Calculated properties

clean (0001) surface of cobalt, surface Co atom (bonded to 9 Co, and to Al of the adsorbate; level with the adsorbate-free surface's top heavy atom; one of 3 alike) beside the adsorbed product of the step AlMe* → Al* + Me* (earlier: AlMe3 monomer dissociates at its bond to Me, then the fragment gives Me to the face), coverage 1.19 per nm² by r²SCAN ΔSCF on r²SCAN+rVV10 geometries (remark: its lab check passed, but had no case like this; its calibration, in a metal, may not carry over; the product may have lower forms; about the mean of a spin-split line) => Co 2p3/2 BE (vs. E_F, one-point calibration to experiment) 778.39 eV
bare CoSi2(111), ending in a Si-Co-Si trilayer, surface Co atom (bonded to 7 Si, and to Br of the adsorbate; 0.5 Å below the adsorbate-free surface's top heavy atom; one of 2 alike) beside reacted SiBr4 (split into Br2Si (on Co and Si) and 2 × Br (on Co and Si)), coverage 0.91 per nm² by RPBE ΔSCF on r²SCAN+rVV10 geometries (remark: its lab check passed, but had no case like this; its calibration, in a metal, may not carry over; other products may be lower) => Co 2p3/2 BE (vs. E_F, one-point calibration to experiment) 778.34 eV
clean GaN(10-10), Co atom (bonded to 7 C, and to Ga of the surface) of intact adsorbed CoCp(CO)2, coverage 1.01 per nm² by PBEsol ΔSCF on r²SCAN+rVV10 geometries (remark: its lab check passed, but had no case like this; its calibration, in a metal, may not carry over; less sure for a transition metal in a compound) => Co 2p3/2 core-level binding energy (CLBE, from the surface's pre-adsorption vacuum level, aligned to one measured peak) 785.41 eV